Simulation summary

Q: What does HSE give for CeNiSb (space group F-43m)?
A: The computed minimum direct band gap is 1.42 eV.

Q: What does r²SCAN give for the (331) facet of Cu2MnAl Heusler alloy?
A: The workfunction is 4.28 eV.

Task: estimate the r2SCAN+U result for delta-Mn2GeO4.
Answer: magnetic moment per atom 0.00 μ_B/atom

Task: estimate the r²SCAN result for MgNi2O3 (space group I4/mmm).
Answer: density 5.76 g/cc and energy relative to the most stable decomposition products 20 meV atom⁻¹